When HfAu4 (I4/m) is calculated with LDA, the density of electronic states g(E) within roughly 0.2 eV on either side of the Fermi level is 0.269 states/eV per atom.
We ran r2SCAN on Ti5GeSi2 (I4/mcm) and found that its formation energy from the elements is -0.75 eV/atom.
When ZnHgSeTe (P3m1) is calculated with PBE0, the theoretical direct band gap is 0.766 eV.
We ran vdW-DF-cx on Sn3ZnSe4 (R-3m) and found that its density of electronic states g(E) within roughly 0.2 eV on either side of the Fermi level is 0.086 states/eV per atom.
We ran HSE12 on NaPb2GaO4 (I-42m) and found that its theoretical direct band gap is 2.361 eV.
We ran PBEsol on ScGaAl2O6 (P-3m1) and found that its average electron effective mass is 0.43 m_e.
When cinnabar-type mercury(II) selenide (P3221) (at 2 GPa) is calculated with r2SCAN+D3(BJ), the average electron effective mass is 0.60 m_e. In experiments on HgSe (F-43m) at ambient pressure, the electron mass is 0.03 m_e (density-of-states).
We ran PBEsol on Ba3ZrTi2O9 (Amm2) (-1% biaxial strain in the (001) plane) and found that its largest Ti–ligand distance in the first coordination shell is 2.043 angstrom and its lattice strain perpendicular to the (001) planes is 0.715 %.